SnSiO4 (P21) / r2SCAN+rVV10 / calculated electronic band gap: 2.00 eV
Al2B3O7(OH) (Fmm2) / HSE06 / calculated electronic band gap: 7.96 eV
MoSe4 (P21) / r2SCAN+rVV10 / calculated electronic band gap: 1.25 eV
Fe2O(SO4)2 (C2/m) / r2SCAN+U+rVV10 / calculated electronic band gap: 2.68 eV
ZrI2Br (C2/m) / HSE06 / calculated electronic band gap: 1.05 eV
Na2MnNb2O5 (R3m) / r2SCAN+U / calculated electronic band gap: 1.04 eV
YFeScCrN4 (P21/m) / r²SCAN / calculated electronic band gap: 0.46 eV
Zr2W3B3 (Cmcm) / r²SCAN / calculated electronic band gap: 0.00 eV
Zr3Sb2O10 (P-1) / HSE06 / calculated electronic band gap: 4.35 eV
BaGeTeO6 (P312) / HSE06 / calculated electronic band gap: 5.03 eV
manganese dioxide (Pbcn) / r2SCAN+U / calculated electronic band gap: 1.21 eV; vs experiment: MnO2 (phase not stated): band gap 0.25 eV
MgZnBe4N4 (C2/m) / r²SCAN / calculated electronic band gap: 4.32 eV
Ga2RuO6 (Pna21) / HSE06 / calculated electronic band gap: 2.03 eV
ZnAl2Si2 (P4/mmm) / r²SCAN / calculated electronic band gap: 0.00 eV
Nb4VTe4 (Cm) / r²SCAN / calculated electronic band gap: 0.18 eV
Tl4O(CO3) (P21) / r²SCAN / calculated electronic band gap: 2.08 eV
Li2HgSiTe4 (I-42m) / r2SCAN+rVV10 / calculated electronic band gap: 1.18 eV
vanadium pentoxide (Cmcm) / r2SCAN+rVV10 / calculated electronic band gap: 1.92 eV; vs experiment: V2O5 (Pmmn): band gap 2.23 eV
BiTiO3 (P4mm) / r2SCAN+U+rVV10 / calculated electronic band gap: 0.00 eV
CuGeC (P-3m1) / r²SCAN / calculated electronic band gap: 0.00 eV
Ac2Mn3O9 (I23) / HSE06 / calculated electronic band gap: 3.13 eV
Ba2HfNbTe6 (P21/m) / r2SCAN+rVV10 / calculated electronic band gap: 0.00 eV
GeV3OS4 (P2) / r2SCAN+rVV10 / calculated electronic band gap: 0.00 eV
Cu6In (P63/m) / r²SCAN / calculated electronic band gap: 0.00 eV